Simulation summary

r2SCAN+rVV10 predicts that zinc blende ZnO has a calculated band gap of 1.08 eV. Experimentally, ZnO (F-43m) has a band gap of 3.27 eV (zinc blende).
PBE+D3 predicts that Cu2O in Pn-3m (-3% uniaxial strain along [111]) has a calculated band gap of 0.39 eV. As measured, unstrained Cu2O (Pn-3m) has a band gap of 2.0 eV (0 K).
DFT-LDA gives Sc2Ge2Se5 in P-3m1 a bulk modulus of 45 GPa.
DFT (PBE) predicts that HfSnTe4 in I-4 (biaxially strained by +2.4% in the (001) plane, cell otherwise fixed) has a mean distance to the nearest neighbour of 2.763 Å, a shortest distance from Te to its first shell of neighbours of 2.753 Å and a longest distance from Te to its first shell of neighbours of 2.811 Å.